When a Ga atom (bonded to 4 O; 3.68 Å from the defect) at an O vacancy (charge 0; the missing O was bonded to 1 Ga and 2 Zn; nearest metals Ga at 1.4 Å, Zn at 1.6 Å, Zn at 2.2 Å, Ga at 3.1 Å and Ga at 3.5 Å) in gallium zinc oxide (amorphous, 1 Ga per 1 Zn) is calculated with LAK on r²SCAN geometries (remark: such values missed their lab check; a learned potential made the glass), the ⁷¹Ga C_Q is -22.9 MHz.
When the 10 non-hydroxyl O atoms (those within 4 Å of the defect) at interstitial H (charge -1; as a hydroxyl; nearest metals Ga at 2.4 Å, Zn at 2.5 Å, Zn at 2.5 Å, Zn at 2.6 Å and Zn at 3.0 Å) in gallium zinc oxide (amorphous, 1 Ga per 2 Zn) is calculated with r2SCAN (remark: not checked against measurements; a learned potential made the glass; it may ionize in a larger cell; metals trap two of the electrons, and in HSE06 such forms are almost never as stable as charge +1; without the cell's charged background, about 0.2 eV higher per unit of positive charge), the average initial-state O 1s BE shift vs. the same atoms in the defect-free cell is -0.08 eV.
We ran harmonic transition-state theory on r²SCAN+rVV10//rev-vdW-DF2 on the reaction NH3* → NH2* + H* on Si-terminated CoSi2(111) (remark: the same calculation in rev-vdW-DF2 missed its lab check on barriers; a stray imaginary mode, so a lower structure may lie near) and found that its log10(k_1/s⁻¹), forward step, T = 200 °C is 4.7, its log10(k_1/s⁻¹), forward step, T = 300 °C is 6.2, its log10(k_1/s⁻¹), forward step, T = 400 °C is 7.3, its log10 of the backward rate constant in site⁻¹ s⁻¹ at 300 °C and unit coverages is 1.9 and its log10 of the fraction of gas-phase collisions with the surface that lead to reaction at 300 °C is -0.7.
We ran LAK on r²SCAN geometries on an In atom (bonded to 5 O; 3.29 Å from the defect) at an O vacancy holding one H (charge -1; as H on metal; the missing O was bonded to 2 In, 1 Ga and 1 Zn; nearest metals In at 1.8 Å, In at 1.9 Å, In at 2.7 Å, In at 3.3 Å and Ga at 3.6 Å) in amorphous InGaZnO_x (In/Ga/Zn molar ratio 5/1/3) (remark: such values missed their lab check, which had only other elements; a learned potential made the glass; it may ionize in a larger cell; metals trap two of the electrons, and in HSE06 such forms are almost never as stable as charge +1) and found that its indium-115 quadrupolar coupling C_Q is -207 MHz.
When fluorite-type lanthanum dihydride (r2SCAN structure) is calculated with r²SCAN+SOC + Boltzmann transport with a constant mean free path (remark: the same calculation in r2SCAN missed its lab check), the apparent carrier concentration from the magnitude of the mean Hall coefficient at 295 K is 44.0 ×10²² cm⁻³ and the Hall mobility at 295 K normalized to a 1 nm mean free path is 0.0817 cm²/Vs.
We ran RPBE//rev-vdW-DF2 on the reaction Si2H6* → 2 SiH3* on Si-terminated C54-TiSi2(111) (remark: not checked against measurements) and found that its ΔE_rxn (species adsorbed separately) is -0.29 eV.
We ran HISS on V_O near the a-HfO2/a-In3GaZn2O8 interface (2.8 Å into the amorphous In3GaZn2O8 from interface 2, total charge +2, reaction: H in the O vacancy + H on a nearby anion → the vacancy + H2) (remark: one path at one site in one model; not checked against measurements) and found that its energy of the transition state relative to the final state is 0.16 eV.
When the elementary step Ti(NH2)I2* + H* → Ti(NH2)I* + HI* on N/Ti-terminated TiN(100) is calculated with optB88-vdW//rev-vdW-DF2 (remark: the same calculation in rev-vdW-DF2 missed its lab check; only an estimate, as no saddle converged; the top lies below the separated reactants or products), the activation energy relative to the separately adsorbed reactants is 1.83 eV.
We ran transition-state theory on HSE06-D3(BJ)//r²SCAN+rVV10 on the reaction O-[C6H11]* + Ru(EtCp)2 → O-Ru(EtCp)* + [C6H11]EtCp (Ru(EtCp)2 = bis(ethylcyclopentadienyl)ruthenium) at a full inhibitor layer of 3-hexyne (bound by hexyne + H* → C6H11*; 2.7 per nm²) on amorphous TiO2 with 4.1 OH per nm² (1.46 nm² cell, gas at 10 Pa) (remark: not checked against measurements; a higher saddle may lie on the way; an unconfirmed saddle; one patch of a glass that a learned potential made; with estimated vibrations) and found that its Arrhenius activation energy of the surface reaction starting from the adsorbed state at 250 °C is 3.41 eV, its base-10 logarithm of the unimolecular rate constant from the adsorbed state in s⁻¹ at 250 °C is -20.1, its log10(k_rev/s⁻¹) at 250 °C is -3.7 and its decadic logarithm of the reaction probability per incident molecule at 250 °C is -32.7.
When perovskite SrHfO3 with 1 Y for Hf and 1 Ta for Hf in 8 formula units (lowest arrangement found, stress-free, space group P-1, pseudocubic axes a ≤ b ≤ c, single domain at 0 K and fixed strain) is calculated with r²SCAN+rVV10 with PBEsol's Born charges and ε∞ (remark: this method missed its lab check), the directionally averaged static relative permittivity ε_r is 32.9, the ε_a(0) is 36.6, the static dielectric constant along b is 34.7 and the c-axis static dielectric constant is 27.3.
When the gas-phase abstraction Mo(N(CH3)2)4 + OH → Mo(CH3NCH2)(N(CH3)2)3 + H2O is calculated with ωB97M-V//ωB97X-D3(BJ) (remark: this method missed its lab check on activation energies; spin-contaminated; part of the path wasn't followed, so the barrier may be higher), the 298 K activation enthalpy for the doublet channel measured from the separated-reactant asymptote is -136.6 kJ/mol.
We ran r²SCAN+rVV10 on the reaction triazole → C2H3N3* (with its ring open; triazole = 1,2,4-triazole) on pristine Mo(110) (1.12 nm² cell) and found that its interatomic N–N distance at the TS for a bond that breaks is 1.88 Å, its lower bound on the imaginary frequency of the transition state is 487 1/cm and its ΔZPE‡ relative to the separated reactants is -0.16 eV.
We ran HSE06 ΔSCF on r²SCAN geometries on interstitial O next to interstitial O in alpha-quartz SiO2 (space group P3221) (charge -2, atom: O with 1 O at 1.48 Å and 1 Si at 1.76 Å, part of the defect) (remark: such values missed their lab check) and found that its O 1s core-level binding energy shift from the defect-free crystal is -3.03 eV.
We ran r²SCAN+rVV10 on polar Pca2₁ Hf0.5Zr0.5O2 containing Zn on 3.12% of cation sites together with compensating O-site vacancies on 1.56% of O sites ((001) film at -2% biaxial strain, one quasi-random Zr16Hf15ZnO63 cell) (remark: not checked against measurements) and found that its unit-cell edge length a is 5.138 Å, its cell parameter b is 4.937 Å and its c is 5.144 Å.
We ran PBE0-D3(BJ)/SMD//B3LYP-D4 with no outer waters on the aqueous conversion of [In(NO3)3(H2O)3] (octahedral, singlet, ligand bound by 3 O) to [In(NO3)3(H2O)2] (pentagonal bipyramidal, singlet, ligand bound by 5 O) (balanced by liquid water; ligand, in any protonation state: nitrate) (remark: not checked against measurements) and found that its ΔG° at 25 °C is 2.8 kJ/mol.
When CH3CC/Ru(10-11) is calculated with rev-vdW-DF2, the shortest C-Ru distance (adsorbate C, surface Ru) is 2.06 Å, the max. C-C bond length (adsorbate) is 1.49 Å and the d_C–H of the adsorbed species is 1.10 Å.